DFT results

PBEsol on HSE06 geometries gives strontium substituting for hafnium paired with tungsten substituting for hafnium in m-hafnium oxide (charge +1, spin 1/2, about C1 symmetry, nucleus: Hf with 7 O at 2.01 to 2.49 Å, 2.03 Å from the atom with the most spin) (remark: this charge is never the stable one; the isotropic part lacks core polarization) an A_iso(¹⁷⁷Hf) of -15.9 MHz and a ¹⁷⁷Hf anisotropic hyperfine parameter b (A∥ = a + 2b) of -0.66 MHz.